Calculated properties

| formula | space group | case | theory | remark | result |
|---|---|---|---|---|---|
| MoRh | #123 | - | PBEsol | - | elastic Debye temperature 507.9 K |
| Pb3CdSnS5 | #160 | uniaxial [0001] strain of +1% | PET-OMat-S (machine-learned potential) | - | volume 25 Å³ per atom |
| Ga3NAs2 | #119 | biaxially strained by +1% in the (001) plane | r2SCAN | doubtful: the result may have an error that comes from the set-up or the analysis | longest distance from Ga to its first shell of neighbours 2.397 Å |
| ScRhNiLi | #216 | - | HSE06 | without LO-TO splitting | top optical phonon 411 cm⁻¹ |
| gallium phosphide (GaP) | #187 | - | HSE06 | doubtful: it includes the strain energy of another functional's geometry | energy relative to the zinc blende structure 664.3 meV/atom |
| Sr3Sc2Cu2O5Se2 | #139 | - | PBEsol | - | volume 16 Å³ per atom |
| ZrMoSe4 | #59 | - | r2SCAN+rVV10 | - | lowest optical phonon at the zone centre (negative if imaginary) 18.65 cm⁻¹ |
| Mg3Sc2Fe | #123 | - | r2SCAN | - | volume 20 Å³ per atom |